Computed values

At the PBEsol on r²SCAN geometries level, Ag on Ta's site in amorphous TaC (mean over sites) (remark: not checked against measurements; a learned potential made the glass; other atoms move most in some hops; some hops don't start from their lowest state; only 2 sites gave a value; sites were chosen for an easy hop of the host's atom) shows a vacancy exchange barrier with a neighboring Ta vacancy of 0.41 eV.

At the PBEsol on r²SCAN geometries level, substitutional In on the Ta site in amorphous Ta<sub>36</sub>Si<sub>14</sub>N<sub>50</sub> (avg. over sites) (remark: not checked against measurements; a learned potential made the glass; other atoms move most in some hops; only 1 site gave a value; sites were chosen for an easy hop of the host's atom) shows a vacancy exchange barrier with a neighboring Ta vacancy of 0.64 eV.